[WC] IrCoSi4 (R-3m): electronic DOS in a window of about ±0.2 eV centered on the Fermi energy = 0.342 states/eV per atom
[DFT-LDA] GaAlNAs (Pmm2): electronic DOS in a window of about ±0.2 eV centered on the Fermi energy = 0.157 states/eV per atom, avg. Fermi velocity vF = 4.472 10⁵ m/s
[DFT (r2SCAN)] SrAu5 (P6/mmm): electronic DOS in a window of about ±0.2 eV centered on the Fermi energy = 0.328 states/eV per atom
[revPBE] Li3Hg (Fm-3m), (110)-plane biaxial strain: +1.6%: electronic DOS in a window of about ±0.2 eV centered on the Fermi energy = 0.416 states/eV per atom, avg. Fermi velocity vF = 7.921 10⁵ m/s
[DFT (r2SCAN)] body-centered tetragonal In: electronic DOS in a window of about ±0.2 eV centered on the Fermi energy = 0.461 states/eV per atom, avg. Fermi velocity vF = 15.35 10⁵ m/s, C11 = 37.33 GPa, C12 = 45.84 GPa, C13 = 40.51 GPa, C33 = 38.83 GPa [experiment: C11 = 45.35 GPa (tetragonal, single crystal, 300 K, adiabatic), C12 = 40 GPa (single crystal), C13 = 41.5 GPa (tetragonal, single crystal), C33 = 44.4 GPa (single crystal, 293 K)]
[DFT (PBEsol)] Ag2CuSn (Fm-3m): electronic DOS in a window of about ±0.2 eV centered on the Fermi energy = 0.215 states/eV per atom, avg. Fermi velocity vF = 11.92 10⁵ m/s
[DFT (PBE)] NiSe (P63/mmc), on the lattice of NiS: electronic DOS in a window of about ±0.2 eV centered on the Fermi energy = 0.508 states/eV per atom, avg. Fermi velocity vF = 4.666 10⁵ m/s, maximum local spin moment = 0.000 μB
[WC] δ′-Ti2N, -2.4% (001) biaxial strain, out-of-plane dimension fixed: electronic DOS in a window of about ±0.2 eV centered on the Fermi energy = 0.385 states/eV per atom